Computed values

Crystal, Space group, Method, Remark, ΔE_f [eV atom⁻¹]
Ca2Sn2Se3S, I4/mmm, MS2, doubtful: it includes the strain energy of another functional's geometry, -1.30